* wurtzite AlN with Zn on 8.33% of the cation sites and Zr on 8.33% of the cation sites, (0001) film at 0% biaxial strain, one quasi-random Al40Zn4Zr4N48 cell, single domain: PBEsol (remark: not checked against measurements) elastic constant C11 335 GPa, elastic constant C12 140 GPa, elastic constant C13 115 GPa, elastic constant C33 296 GPa, elastic constant C44 96 GPa
* lanthanum-doped wurtzite Al$_{0.67}$Sc$_{0.33}$N (8.33% of cation sites), single-domain, fully relaxed Al$_{28}$Sc$_{16}$La$_4$N$_{48}$ supercell, one special quasi-random structure: LDA (remark: not checked against measurements) elastic constant C11 251 GPa, elastic constant C12 143 GPa, elastic constant C13 128 GPa, elastic constant C33 203 GPa, elastic constant C44 79 GPa